Calculations on CdNi3O4 [Pm-3n] with DFT-r2SCAN yield an energy of formation of -1.06 eV per atom.
With DFT-r2SCAN, we obtain for Nb2Ti3Mo4 [P-3m1] an energy of formation of -0.10 eV per atom.
With DFT-HSE06, we obtain for Tl₂Ni₃SeS [R3m, No. 160] (remark: doubtful: it includes the strain energy of another functional's geometry) an energy of formation of -0.34 eV per atom.
Calculations on Ni₅Sn intermetallic [Cmmm, No. 65] with RPA@r²SCAN (remark: doubtful: it includes the strain energy of another functional's geometry) yield an energy of formation of -0.08 eV per atom.
Calculations on GaB4P4Sb [Imm2] with revTPSS (remark: doubtful: it includes the strain energy of another functional's geometry) yield an energy of formation of -0.06 eV per atom.
With SG4, we obtain for PdHF₆ [C2/m, No. 12] (remark: doubtful: it includes the strain energy of another functional's geometry) an energy of formation of -1.09 eV per atom.
Calculations on SrO4 [C2/c] with LAK (remark: doubtful: it includes the strain energy of another functional's geometry) yield an energy of formation of -1.18 eV per atom.
With MACE-MPA-0 (machine-learned potential), we obtain for TaRuFeAl intermetallic [F4̄3m, No. 216] an energy of formation of -0.53 eV per atom.
With PET-OMAD-S (machine-learned potential), we obtain for CBr₂Te₄ [Pna2₁, No. 33] (remark: doubtful: it includes the strain energy of another functional's geometry) an energy of formation of 0.23 eV per atom.
With DFT-r2SCAN, we obtain for Tl₂Li₂SiS₆ [Cc, No. 9] an energy of formation of -0.80 eV per atom.
With DFT (LDA), we obtain for C₆H₇FO₃ [P1, No. 1] (remark: doubtful: it includes the strain energy of another functional's geometry) an energy of formation of -0.48 eV per atom.
Calculations on SrCaNi2Al6 [Amm2] with DFT-r2SCAN yield an energy of formation of -0.36 eV per atom.
With SevenNet-l3i5 (machine-learned potential), we obtain for TaNiGa intermetallic [P6̄2m, No. 189] (remark: doubtful: it relaxed to a cell whose proportions differ from the given one's by over 8%) an energy of formation of -0.39 eV per atom.
With PET-OMat-S (machine-learned potential), we obtain for W₈Co intermetallic [I4/mmm, No. 139] an energy of formation of 0.13 eV per atom.
Calculations on molybdenum vanadium nitride (MoV₂N) [P4/nmm, No. 129] with PET-OMat-S (machine-learned potential) yield an energy of formation of -0.34 eV per atom.
With rMS-RPBEl, we obtain for Mg₃Pb₃S₂Se₄ [Cm, No. 8] (remark: doubtful: it includes the strain energy of another functional's geometry) an energy of formation of -0.79 eV per atom.
Calculations on WSTe [P2/m, No. 10] with DFT-r2SCAN (remark: doubtful: it includes the strain energy of another functional's geometry) yield an energy of formation of -0.23 eV per atom.
Calculations on vanadium thallium fluoride (VTl₂F₄) [I4/mmm, No. 139] with DFT-r2SCAN yield an energy of formation of -2.42 eV per atom.
With PET-OMat-S (machine-learned potential), we obtain for Rb₂GeBr₃Cl₂I [Cm, No. 8] an energy of formation of -1.28 eV per atom.
Calculations on barium cobalt silver nitride (Ba₂CoAgN) [P4/mmm, No. 123] with LAK (remark: doubtful: it includes the strain energy of another functional's geometry) yield an energy of formation of -0.24 eV per atom.
Calculations on sodium beryllium antimonide (NaBe₄Sb₃) [R3̄m, No. 166] with DFT-PBEsol yield an energy of formation of 0.14 eV per atom.
With MS1, we obtain for strontium calcium yttrium oxide (SrCaY₄O₈) [F4̄3m, No. 216] an energy of formation of -3.51 eV per atom.
Calculations on Ta₄RhIn intermetallic [I422, No. 97] with DFT (LDA) yield an energy of formation of 0.15 eV per atom.
Calculations on Mg3Y3RhAgAu [P-6] with DFT (LDA) (remark: doubtful: it includes the strain energy of another functional's geometry) yield an energy of formation of -0.55 eV per atom.
With RPA@r²SCAN, we obtain for scandium silver selenide (ScAgSe₂) [P3m1, No. 156] an energy of formation of -1.23 eV per atom.
Calculations on AlSbSSe₃ [P1, No. 1] with DFT-r2SCAN yield an energy of formation of -0.49 eV per atom.
Calculations on CaMgSn2Al [I-4m2] with DFT-PBEsol yield an energy of formation of -0.29 eV per atom.
With MACE-MPA-0 (machine-learned potential), we obtain for uranium oxide (U₃O₈) [Cmmm, No. 65] (relaxed from C222) an energy of formation of -3.39 eV per atom. When U3O8 (orthorhombic, Amm2) is measured, the formation enthalpy is -3574.8 kJ/mol (298 K).
With DFT-r2SCAN, we obtain for hafnium chromium aluminum carbide (HfCr₃Al₂C₂) [P3m1, No. 156] an energy of formation of -0.18 eV per atom.
Calculations on Fe₂Ir₄GaAl intermetallic [P4/mmm, No. 123] with MACE-MPA-0 (machine-learned potential) yield an energy of formation of -0.34 eV per atom.
Calculations on anatase-type ZrO₂ with MACE-MPA-0 (machine-learned potential) yield an energy of formation of -3.51 eV per atom. Experimentally, ZrO2 (monoclinic, P21/c) has a formation enthalpy of -1080 kJ/mol (298 K).
With RPA@r²SCAN, we obtain for Ta₄Mo₃ intermetallic [R3m, No. 160] an energy of formation of -0.10 eV per atom.